| Crystal | System | Method | Remark | Result |
|---|---|---|---|---|
| freestanding HfO₂ membrane with (1̄11) faces and 5 cation layers, derived from the monoclinic P21/c polymorph | with 3 H2O taken up on each face per 44 Å² cell | one-shot HSE06 on r²SCAN+rVV10 orbitals and geometries | not checked against measurements; sensitive to the arrangement of H; the k-mesh can miss a band edge | E_ea relative to the bulk conduction-band edge (mean of both sides) 1.07 eV |
| L12 Al₃Lu | r2SCAN structure | LAK | - | average Fermi velocity 10.8 ×10⁵ m/s |
| SiH2Cl2 adsorbed on W(110), with half a layer of O in threefold hollows (2×1) | coverage 0.88 per nm², intact | vdW-DF2 | not checked against measurements; at best metastable, as a reacted form is lower in r2SCAN+rVV10 | adsorption energy, defined as E(adsorbate/surface) − E(surface) − E(free adsorbate) -0.41 eV |
| F⁻-mediated Si–N bond scission in aqueous solution at a Si(NH₂)-NH vertex of the Si₄(NH)₆ cage (silicon nitride cluster model, H on the other vertices) | 3 further explicit waters, etchant at 1 mol/L, associative path | ωB97M-V/C-PCM//B3LYP-D4 | this method missed its lab check | free energy of the product complex with respect to the isolated reactants at 25 °C -17.7 kJ/mol |
| gas-phase reaction Ti(NMe2)4 + HF → TiF(NMe2)3 + HNMe2 | - | transition-state theory on ωB97M(2)//PBE0-D3(BJ) | not checked against measurements; the reactants first form a complex; the barrier from the reactants' complex may be much higher | log10 of the reaction frequency per molecule (s⁻¹) in 100 Pa of co-reactant at 200 °C 6.6; log10 of the reaction frequency per molecule (s⁻¹) in 100 Pa of co-reactant at 300 °C 5.9; log10 of the reaction frequency per molecule (s⁻¹) in 100 Pa of co-reactant at 400 °C 5.5 |
| Ge-substituted rutile TiO₂ (1 Ge_Ti per 8-f.u. cell) | (110) film clamped to the lattice of SnO2, space group P1, the ideal rutile cell's axes a ≤ b, single domain at 0 K and fixed strain | r²SCAN+rVV10 with PBEsol's Born charges and ε∞ | this method missed its lab check; for one orientation of the dopants; the cell is polar, so this may be a frozen ferroelectric's response; undoped rutile TiO2 comes out much too soft | average total (electronic + ionic) dielectric constant 94.7; static k value in the film thickness direction 66.4; zero-frequency relative permittivity along a 62.0; b-axis static k value 70.6; static permittivity parallel to the c axis 152 |
| substitutional Ta on Al sites at the Σ5 (210)[001] STGB in L1₂ Al₃Sc | 0.89 solute atoms per nm² | LAK + Landauer transport | the same calculation in r2SCAN missed its lab check on pure metals' clean boundaries; may not be converged | Δγ_GB (specific resistance change from the clean GB) 0.59 fΩ m²; specific resistance (resistance × area) 2.15 fΩ m²; 1 − T̄ (T̄ = mean electron transmission probability) 55.3 %; ballistic Landauer conductance per unit area 0.2570 ×10¹⁵ S/m² |
| the reaction Pt(CH3)3Cp(g) + 5/2 SiH2Cl2(g) → PtSi(s) + CpH(g) + 3/2 SiCl2(g) + 3/2 C2H4(g) + 5/2 H2(g) + 2 HCl(g) | - | RPBE//rev-vdW-DF2 | this method missed its lab check, putting depositions too far uphill | electronic reaction energy ΔE_r 2.20 eV; reaction free energy at 200 °C with each gas at 1 bar -1.30 eV; reaction free energy at 300 °C with each gas at 1 bar -1.93 eV; reaction free energy at 400 °C with each gas at 1 bar -2.57 eV |
| polar orthorhombic (Pca21) Hf0.5Zr0.5O2 with Si on 6.25% of the cation sites | (001) film at -3% biaxial strain, one quasi-random Hf15Zr15Si2O64 cell, uniform polarization reversal with the polar and spacer layers swapping roles | PBEsol | the same calculation in r2SCAN+rVV10 missed its lab check; real films switch at far lower fields | intrinsic switching field from the maximum slope of the energy path, forward 16.9 MV/cm; intrinsic coercive field from max. dE/dP along the path, backward switching 14.4 MV/cm |
| CH₃C(CH₂)O* → CH₃C(CH)O* + H* on Ru(0001) | - | harmonic transition-state theory on optB88-vdW//rev-vdW-DF2 | the same calculation in rev-vdW-DF2 missed its lab check on barriers | log10 of the forward rate constant in s⁻¹ at 200 °C 11.1; log10 of the forward rate constant in s⁻¹ at 300 °C 11.5; log10 of the forward rate constant in s⁻¹ at 400 °C 11.9; 300 °C reverse rate constant per site at unit coverages, log10(k/s⁻¹) 7.0 |
| gas-phase reaction WCl5(NEtMe) → WCl5 + NEtMe | - | a collision-limit estimate on ωB97M-V//PBE0-D3(BJ) | not checked against measurements; unsure, as CCSD(T) disagrees; spin-orbit coupling is treated only roughly | log10(k∞,max/s⁻¹) at 200 °C 0.0; log10(k∞,max/s⁻¹) at 300 °C 3.4; log10(k∞,max/s⁻¹) at 400 °C 5.8 |
| overall reaction 2 Ni(CO)₄(g) + 3 SiH₂Cl₂(g) → Ni₂Si(s) + 2 SiHCl₃(g) + 8 CO(g) + 2 H₂(g) | - | CCSD(T) with measured sublimation enthalpies and rev-vdW-DF2's formation energy of the solid | - | 298 K reaction enthalpy 1.72 eV |
| Si(110), with one H on each top Si atom | etch step (*Si)(*SiH)2SiH + MeOH(g) → (*Si)(*SiH)2Si(OCH3) + H2(g) (MeOH replacing H), 1.25 nm² cell | transition-state theory on HSE06-D3(BJ)//r²SCAN+rVV10 | r2SCAN+rVV10 missed its lab check on barriers | log10 of the reaction rate per free site in s⁻¹ from the gas phase at 1 Torr and 25 °C -20.5; log10 of the reaction rate per free site in s⁻¹ from the gas phase at 1 Torr and 250 °C -10.9; log10 of the reaction rate per free site in s⁻¹ from the gas phase at 1 Torr and 600 °C -5.6; log10(k/s⁻¹) for barrier crossing from the adsorbed state at 25 °C -13.5; log10(k/s⁻¹) for barrier crossing from the adsorbed state at 250 °C -2.8 |
| clean (010) facet of α-MoO₃ | ligand transfer O* + BF3 → O-BF2* + F*, which hands F to a top Mo atom (originally bonded to 6 O), 1.29 nm² cell | RPBE//r²SCAN+rVV10 | not checked against measurements; a structure isn't fully relaxed; the slab may be too thin | energy of reaction, separated reactants to product 1.07 eV |
| InGaZnO₄ in the amorphous state | O atom (of a hydroxyl; neighbours In at 2.13 Å (which has 5 O), In at 2.19 Å (6 O); H at 0.979 Å; 0.98 Å from the defect) at interstitial H (charge +1; as a hydroxyl; nearest metals Zn at 2.3 Å, In at 2.5 Å, In at 2.6 Å, Ga at 2.8 Å and Zn at 3.0 Å), 1 eV broadening, energy scale calibrated to ZnO's measured peak | r²SCAN with a full core hole | not checked against measurements; a learned potential made the glass | O K-edge XAS peak cross-section (1st of 2 peaks) 1.31 Mb; σ_abs at O K-edge peak 2 of 2 0.86 Mb |
| beta1-divanadium hydride | r2SCAN structure, axes b < a < c | r2SCAN | the lattice has imaginary phonons at 295 K in one or more functionals | average Fermi velocity 4.53 ×10⁵ m/s |
| one Cu atom on free-standing pristine monolayer 1H-MoS2 | - | r²SCAN+rVV10 | this method missed its lab check | −ΔE_ads at the most stable site, relative to the free atom 1.78 eV; ΔE_TS for atom permeation, referenced to the gas-phase atom 2.28 eV; energy change on moving one Cu atom from the bulk to its most stable site 2.36 eV; energy change on moving one Cu atom from the bulk to the transition state for crossing the sheet 6.41 eV |
| clean Cu(111) | reaction Hf(NMe2)4 → Hf(NMe2)3* + NMe2* (Hf(NMe2)4 = tetrakis(dimethylamido)hafnium) at a full inhibitor layer of (dimethylamino)dimethyl(octyl)silane (bound by SiMe2(nOct)(NMe2) → SiC12H28N* + ½ H2; 1.3 per nm²), 1.48 nm² cell | r²SCAN+rVV10 | not checked against measurements; the inhibitors move aside, over an unknown barrier | reaction energy to the adsorbed products, relative to the separated reactants 0.36 eV |
| XeF₂ adsorbed on amorphous Si₃N₄ with 4.3 NH₂ and 4.3 NH per nm² | coverage 0.86 per nm², reacted: split into Xe (unbound) and 2 × F (on Si), 2 Xe-F bonds opened | RPBE-D3//r²SCAN+rVV10 | not checked against measurements; one small patch, and a learned potential made the glass; the surface is metastable, as it has a lower form; other products may be lower | reactive adsorption energy relative to the gas-phase molecule (negative = exothermic) -4.63 eV |
| amorphous In-Ga-Zn oxide (In:Ga:Zn = 1:1:4) | In atom (bonded to 5 O; 2.56 Å from the defect) at interstitial H (charge +1; as a hydroxyl; nearest metals Zn at 2.3 Å, Ga at 2.5 Å, Zn at 2.5 Å, In at 2.6 Å and Zn at 2.9 Å) | r2SCAN | not checked against measurements; a learned potential made the glass; includes a lasting rearrangement of the glass; without the cell's charged background, about 0.2 eV higher per unit of positive charge; with the core hole its sign may differ | initial-state chemical shift of the In 1s binding energy from its mean in the defect-free film 0.16 eV; initial-state indium 1s core-electron binding energy minus that of the same atom without the defect 0.08 eV |
| wurtzite-type AlN with calcium substituted on 8.33% and silicon on 8.33% of the cation sites | (0001) film at 0% biaxial strain, one quasi-random Al40Ca4Si4N48 cell, single domain | r²SCAN+rVV10 | not checked against measurements | elastic constant C11 355 GPa; elastic constant C12 132 GPa; elastic constant C13 111 GPa; elastic constant C33 333 GPa; elastic constant C44 104 GPa |
| gaseous TaCl3I | name: trichloroiodotantalum | ωB97M-V without VV10//ωB97X-D3(BJ) | - | magnitude of the dipole moment 0.33 D |
| gas-phase dissociative electron attachment e⁻ + W(CO)4(SMe2) → W(CO)4⁻ + Me2S | - | PBE0-D3(BJ)//ωB97X-D3(BJ) | not checked against measurements | thermochemical onset at 0 K -0.26 eV |
| aqueous conversion of [SnF(OH)(H2O)2] (seesaw, singlet) to [SnF(OH)] (bent, singlet) | balanced by liquid water | r²SCAN-D4/SMD//B3LYP-D4 with no outer waters | not checked against measurements | ΔG⦵ at 25 °C 17.1 kJ/mol |